Simulation summary

ordered Ga₀.₈₇₅Al₀.₁₂₅P (space group Cm), neutral Li interstitial, 32-atom cell, from the pure elements by PBEsol -> defect formation enthalpy ΔHf 0.3 eV
Sr3Mg2In9 (space group C2/m), neutral B interstitial, 28-atom cell, from the pure elements by r2SCAN+SOC (remark: doubtful: it includes the strain energy of another functional's geometry) -> defect formation enthalpy ΔHf 1.7 eV
CdPbOCl₂ (space group P2₁/c), neutral Cl vacancy (2-fold site), 40-atom cell, from the pure elements by SOGGA (remark: doubtful: it includes the strain energy of another functional's geometry) -> defect formation enthalpy ΔHf 3.3 eV
Ta4Nb4CN3 (space group P3m1), neutral C interstitial, 48-atom cell, from the pure elements by r²SCAN -> defect formation enthalpy ΔHf -0.8 eV